Within r2SCAN+rVV10, Pca21-phase HfO2 with W on 6.25% and vacancies on 3.12% of the cation sites, the vacancies compensating the dopant charge (zero stress, one Hf29W2O64 special quasirandom structure (SQS)) is found to have an orientationally averaged static dielectric constant, clamped cell of 22.4, an εaa(0) at fixed strain, a being the long axis of 20.2, a static relative permittivity εr along the b axis at constant strain of 23.1 and a static relative permittivity εr along the polar c-axis at constant strain of 23.9. Within r2SCAN+rVV10 with PBEsol's Born charges and ε∞, the RP-type layered perovskite Sr2ZrO4 (single-domain P42/ncm phase at 0 K, (001) thin film with 0% in-plane biaxial strain, axes as in the undistorted RP cell, a ≤ b, strain held fixed) (remark: not checked against measurements) is found to have a mean static relative permittivity of 21.7, an out-of-plane static dielectric constant of 14.7, a static dielectric constant along a of 25.1, a static εr along b of 25.1 and a static k value in the c direction of 14.7. monoclinic (P21/c) HfO2 with La on 12.5% of the cation sites and compensating vacancies on 3.12% of the O sites, with the dopants clustered on neighbouring sites (relaxed lattice, Hf28La4O62 simulation cell) was studied in r2SCAN+rVV10, where its orientationally averaged static dielectric constant, clamped cell equals 20.9, its lowest principal static dielectric constant at constant strain equals 17.4, its intermediate principal component of the static permittivity tensor (clamped) equals 21.0 and its maximum principal value of the clamped static dielectric tensor (constant strain) equals 24.3. the monoclinic polymorph of HfO2 (space group P21/c) (σij = 0 for all components) was studied in LDA, where its orientationally averaged static dielectric constant, clamped cell equals 17.5, its lowest principal static dielectric constant at constant strain equals 14.2, its intermediate principal component of the static permittivity tensor (clamped) equals 18.1 and its maximum principal value of the clamped static dielectric tensor (constant strain) equals 20.1. Within GGA-PBEsol, HfO2, tetragonal, S.G. P42/nmc, 25% of cation sites occupied by Ce (zero stress, one Hf24Ce8O64 special quasirandom structure (SQS)) (remark: the same calculation in r2SCAN+rVV10 missed its lab check; the tetragonal cell is distorted, and is tetragonal only on average; the cell is held, and may deform if free; linear only in small fields; functionals disagree widely) is found to have an orientationally averaged static dielectric constant, clamped cell of 66.2, a lowest principal static dielectric constant at constant strain of 26.6, an intermediate principal component of the static permittivity tensor (clamped) of 69.1 and a maximum principal value of the clamped static dielectric tensor (constant strain) of 103.0. Within HSE, monoclinic (P21/c) ZrO2 with Al on 6.25% of the cation sites and Ta on 6.25% of the cation sites (stress-free, one quasi-random Zr28Al2Ta2O64 cell) is found to have an orientationally averaged static dielectric constant, clamped cell of 19.5, a lowest principal static dielectric constant at constant strain of 16.5, an intermediate principal component of the static permittivity tensor (clamped) of 20.2 and a maximum principal value of the clamped static dielectric tensor (constant strain) of 21.9. Within GGA-PBEsol, perovskite CaTiO3 with 1 Sc for Ti and 1 Ta for Ti in 8 formula units (lowest arrangement found, stress-free, space group P1, pseudocubic axes a ≤ b ≤ c, single domain at 0 K and fixed strain) (remark: the same calculation in r2SCAN+rVV10 missed its lab check; the cell is polar, so this may be a frozen ferroelectric's response; r2SCAN+rVV10 overestimates undoped CaTiO3's permittivity) is found to have a mean static relative permittivity of 192, a static dielectric constant along a of 191, a static εr along b of 262 and a static k value in the c direction of 122. Within r2SCAN+rVV10, silicon-doped Hf0.5Zr0.5O2, monoclinic P21/c polymorph, 6.25% cation-site doping (epitaxially strained to the (001) plane of the polar phase at 0% biaxial strain, in its own lowest-energy orientation, single Hf15Zr15Si2O64 SQS) (remark: not checked against measurements; the monoclinic phase is strongly distorted) is found to have an orientationally averaged static dielectric constant, clamped cell of 18.4, an εzz(0) at fixed strain, z along the film normal, long and twofold axes perpendicular to z of 21.0, an orientationally averaged ε∞ of 4.64, a lowest principal static dielectric constant at constant strain of 15.8, an intermediate principal component of the static permittivity tensor (clamped) of 18.2 and a maximum principal value of the clamped static dielectric tensor (constant strain) of 21.1. Within GGA-PBEsol, anatase-phase TiO2 in which 1 Ba and 2 Ta replace Ti atoms in a cell of 8 formula units (space group P2, lowest-energy configuration sampled, fully relaxed at zero pressure, a ≤ b in the parent anatase frame, single domain, strain held fixed, 0 K) (remark: the same calculation in r2SCAN+rVV10 missed its lab check) is found to have a mean static relative permittivity of 33.5, a static dielectric constant along a of 38.2, a static εr along b of 38.2 and a static k value in the c direction of 24.1. rock-salt MgO with 2 Be for Mg in 16 formula units (one quasi-random cell, (111) film at +2% biaxial strain, space group P1, pseudocubic axes a ≤ b ≤ c, single domain at 0 K and fixed strain) was studied in GGA-PBEsol (remark: the same calculation in r2SCAN+rVV10 missed its lab check; r2SCAN+rVV10 misses the rise in permittivity seen in real (Be,Mg)O films), where its mean static relative permittivity equals 11.0, its out-of-plane static dielectric constant equals 10.8, its static dielectric constant along a equals 10.6, its static εr along b equals 10.7 and its static k value in the c direction equals 11.7. anatase-type TiO2 with Hf occupying 1 of the Ti sites in 8 formula units (single-domain (101) film, 0% epitaxial strain, P-42m phase, parent anatase axes, T = 0 K, fixed strain) was studied in r2SCAN+rVV10 with PBEsol's Born charges and ε∞ (remark: this method missed its lab check), where its mean static relative permittivity equals 55.8, its out-of-plane static dielectric constant equals 65.0, its static dielectric constant along a equals 71.2, its static εr along b equals 71.2 and its static k value in the c direction equals 25.1. Within r2SCAN+rVV10, Dy-doped monoclinic Hf0.5Zr0.5O2 (P21/c) with Dy on 6.25% of cation sites and charge-compensating vacancies on 1.56% of O sites (zero stress, one Hf15Zr15Dy2O63 special quasirandom structure (SQS)) is found to have an orientationally averaged static dielectric constant, clamped cell of 18.1, a lowest principal static dielectric constant at constant strain of 15.3, an intermediate principal component of the static permittivity tensor (clamped) of 18.8 and a maximum principal value of the clamped static dielectric tensor (constant strain) of 20.3. P21/c monoclinic ZrO2 with cation-site Al (6.25%) and anion-site F (3.12%) (zero stress, one Zr30Al2O62F2 special quasirandom structure (SQS)) was studied in LDA, where its orientationally averaged static dielectric constant, clamped cell equals 19.1, its lowest principal static dielectric constant at constant strain equals 15.7, its intermediate principal component of the static permittivity tensor (clamped) equals 20.1 and its maximum principal value of the clamped static dielectric tensor (constant strain) equals 21.5. polar Pca2₁ HfO2 with cation-site fractions of 12.5% Sc and 12.5% Nb (zero stress, one Hf24Sc4Nb4O64 special quasirandom structure (SQS)) was studied in r2SCAN+rVV10, where its orientationally averaged static dielectric constant, clamped cell equals 23.1, its εaa(0) at fixed strain, a being the long axis equals 20.7, its static relative permittivity εr along the b axis at constant strain equals 25.0 and its static relative permittivity εr along the polar c-axis at constant strain equals 23.8. a perovskite SrTiO3/CaZrO3 (111) superlattice (3 and 1 cation planes in turn, stress-free, space group R3, pseudocubic axes a ≤ b ≤ c, single domain at 0 K and fixed strain) was studied in r2SCAN+rVV10 with PBEsol's Born charges and ε∞ (remark: this method missed its lab check; the cell is polar, so this may be a frozen ferroelectric's response; omits the quantum motion that keeps real SrTiO3 non-polar), where its mean static relative permittivity equals 72.3, its cross-plane static dielectric constant κ equals 66.2, its static dielectric constant along a equals 71.9, its static εr along b equals 72.5 and its static k value in the c direction equals 72.7. Within GGA-PBEsol, Al-doped monoclinic ZrO2 (P21/c) with Al on 6.25% of cation sites and charge-compensating vacancies on 1.56% of O sites (epitaxially strained to the (111) plane of the polar phase at +2% biaxial strain, in its own lowest-energy orientation, single Zr30Al2O63 SQS) (remark: not checked against measurements) is found to have an orientationally averaged static dielectric constant, clamped cell of 22.6, a strain-clamped static relative permittivity normal to the film, long axis at about 55° and twofold axis at about 55° to the normal, which lies in the obtuse angle of 21.8, an orientationally averaged ε∞ of 5.36, a lowest principal static dielectric constant at constant strain of 18.7, an intermediate principal component of the static permittivity tensor (clamped) of 23.1 and a maximum principal value of the clamped static dielectric tensor (constant strain) of 26.0. Within LDA, perovskite-phase KNbO3 ((001) film at +3% biaxial strain, space group Amm2, pseudocubic axes a ≤ b, single domain at 0 K and fixed strain) (remark: the same calculation in r2SCAN+rVV10 missed its lab check; the cell is polar, so this may be a frozen ferroelectric's response) is found to have a mean static relative permittivity of 30.2, an out-of-plane static dielectric constant of 49.9, a static dielectric constant along a of 20.4, a static εr along b of 20.4 and a static k value in the c direction of 49.9. P42/nmc tetragonal Hf0.5Zr0.5O2, Y on 6.25% of cation sites, compensating O vacancies on 1.56% of O sites (epitaxially strained to the (001) plane of the polar phase at -3% biaxial strain, in its own lowest-energy orientation, single Hf15Zr15Y2O63 SQS) was studied in r²SCAN (remark: the same calculation in r2SCAN+rVV10 missed its lab check), where its orientationally averaged static dielectric constant, clamped cell equals 44.4, its static εzz at fixed strain (z along both the film normal and the fourfold axis) equals 19.4, its lowest principal static dielectric constant at constant strain equals 19.4, its intermediate principal component of the static permittivity tensor (clamped) equals 48.9 and its maximum principal value of the clamped static dielectric tensor (constant strain) equals 64.8. polar orthorhombic (Pca21) ZrO2 with Be on 3.12% of the cation sites and compensating vacancies on 1.56% of the O sites ((111) film at +2% biaxial strain, one quasi-random Zr31BeO63 cell) was studied in LDA (remark: not checked against measurements), where its orientationally averaged static dielectric constant, clamped cell equals 28.4, its out-of-plane static relative permittivity of the film, strain-clamped equals 30.5, its orientationally averaged ε∞ equals 5.37, its εaa(0) at fixed strain, a being the long axis equals 22.0, its static relative permittivity εr along the b axis at constant strain equals 29.1 and its static relative permittivity εr along the polar c-axis at constant strain equals 34.0. polar orthorhombic (Pca21) Hf0.5Zr0.5O2 (zero stress, one Hf16Zr16O64 special quasirandom structure (SQS)) was studied in r2SCAN+rVV10, where its orientationally averaged static dielectric constant, clamped cell equals 22.9, its εaa(0) at fixed strain, a being the long axis equals 20.0, its static relative permittivity εr along the b axis at constant strain equals 24.8 and its static relative permittivity εr along the polar c-axis at constant strain equals 23.8. monoclinic (P21/c) Hf0.5Zr0.5O2 with Mg on 6.25% of the cation sites and compensating vacancies on 3.12% of the O sites (clamped to the polar phase's (001) plane at -2% biaxial strain, in its own lowest orientation, one quasi-random Hf15Zr15Mg2O62 cell) was studied in LDA (remark: not checked against measurements), where its orientationally averaged static dielectric constant, clamped cell equals 17.2, its out-of-plane static dielectric constant (constant strain, long axis parallel to the film normal, twofold axis perpendicular to it) equals 15.3, its orientationally averaged ε∞ equals 5.01, its lowest principal static dielectric constant at constant strain equals 15.3, its intermediate principal component of the static permittivity tensor (clamped) equals 17.8 and its maximum principal value of the clamped static dielectric tensor (constant strain) equals 18.4. Within r²SCAN, ZrO2 with the monoclinic P21/c structure and dual cation substitution by La (3.12%) and Ta (3.12%) (zero stress, one Zr30LaTaO64 special quasirandom structure (SQS)) is found to have an orientationally averaged static dielectric constant, clamped cell of 20.9, a lowest principal static dielectric constant at constant strain of 17.0, an intermediate principal component of the static permittivity tensor (clamped) of 21.9 and a maximum principal value of the clamped static dielectric tensor (constant strain) of 23.8. La-doped monoclinic ZrO2 (P21/c) with La on 6.25% of cation sites and charge-compensating vacancies on 1.56% of O sites (epitaxially strained to the (111) plane of the polar phase at +2% biaxial strain, in its own lowest-energy orientation, single Zr30La2O63 SQS) was studied in r2SCAN+rVV10 (remark: not checked against measurements), where its orientationally averaged static dielectric constant, clamped cell equals 22.1, its strain-clamped static relative permittivity normal to the film, long axis at about 55° and twofold axis at about 55° to the normal, which lies in the obtuse angle equals 22.6, its orientationally averaged ε∞ equals 4.99, its lowest principal static dielectric constant at constant strain equals 19.2, its intermediate principal component of the static permittivity tensor (clamped) equals 22.8 and its maximum principal value of the clamped static dielectric tensor (constant strain) equals 24.2. titanium-doped HfO2, monoclinic P21/c polymorph, 6.25% cation-site doping (zero stress, one Hf30Ti2O64 special quasirandom structure (SQS)) was studied in r2SCAN+rVV10, where its orientationally averaged static dielectric constant, clamped cell equals 18.5, its lowest principal static dielectric constant at constant strain equals 14.8, its intermediate principal component of the static permittivity tensor (clamped) equals 19.3 and its maximum principal value of the clamped static dielectric tensor (constant strain) equals 21.4.